Calculated properties

We ran an optimally tuned hybrid with spin-orbit coupling on OsAsP (Pmn2_1) and found that its calculated band gap is 1.0 eV.
When the (010) surface of InVI3 (Cmcm) (against: Si) is calculated with HSE06, as a correction to r2SCAN+rVV10, the ionisation energy by HSE06 is 5.14 eV and the electron affinity by HSE06 is 2.53 eV.
We ran r2SCAN meta-GGA on Ba2Sr2Ga2TiTeO12 (R-3m) and found that its formation energy is -2.6 eV/atom.
We ran HSE06 hybrid DFT on Cs4Co2W2N7 (P-1) and found that its calculated least direct gap is 1.43 eV.
When the (10-10) surface of Zr30NiIn4CBi18 (P31m) (no spin) is calculated with r2SCAN meta-GGA, the work function is 4.0 eV.
We ran RPBE on the (0001) surface of NiPt3 (R-3m) (slab: large) and found that its adsorption energy of H by RPBE is -0.02 eV, its adsorption energy of O by RPBE is 2.23 eV and its adsorption energy of H less that of O by RPBE is -2.25 eV.
We ran r2SCAN+U on WSi2O6 (C2/c) and found that its formation energy is -2.7 eV/atom.
We ran r2SCAN+rVV10 on Mg9Sb2AsN3 (Cmmm) and found that its density is 4.06 g/cm³, its energy above competing phases is 5 meV/atom and its cohesive energy is 3.45 eV/atom.